Simulation summary

Task: estimate the DFT (r2SCAN) result for CsMgAuTe2 [#67].
Answer: low-frequency dielectric constant 9.3

Task: estimate the DFT-PBEsol result for LiZrIrPb [F-43m].
Answer: low-frequency dielectric constant 30.2

Q: What does r2SCAN+D3(BJ)-ATM give for lanthanum lutetium oxide (LaLuO3) [#31]?
A: The low-frequency dielectric constant is 27.5.
In experiments on LaLuO3 (perovskite, Pnma), the static permittivity is 22 (single crystal).

Task: estimate the DFT (r2SCAN) result for Mg2ZnCdPt2O8 [#44] (ε_[010] = -1%, uniaxial).
Answer: low-frequency dielectric constant 9.7